Task: estimate the PBEsol on HSE06 geometries result for the (Cd_Ga + Mn_Ga) complex in wurtzite gallium nitride (P63mc, no. 186) (charge -1, spin 2, about Cs symmetry, nucleus: Ga with 4 N at 1.92 to 1.96 Å, 3.2 Å from the atom with the most spin, mean of 2 alike).
Answer: quadrupole coupling eQVzz/h of ⁶⁹Ga -4.24 MHz and net spin on the atom (in its Voronoi cell) 0.016 electrons

Task: estimate the HSE06 result for Mg on Ga's site next to Zn on Ga's site in β-Ga2O3 (C2/m) (charge 0, spin 1, on the Ga site with 4 O at a mean 1.84 Å and the Ga site with 6 O at a mean 2.00 Å, about C1 symmetry, nucleus: Ga with 4 O at 1.81 to 1.90 Å, 4.81 Å from the atom with the most spin) (remark: the ground state is unsure).
Answer: quadrupole coupling eQVzz/h of ⁶⁹Ga 29.8 MHz, field-gradient asymmetry η 0.67, net spin on the atom (in its Voronoi cell) -0.006 electrons, net s spin on the atom (in its PAW sphere) -0.004 electrons, net p spin on the atom (in its PAW sphere) -0.009 electrons and net d spin on the atom (in its PAW sphere) 0.004 electrons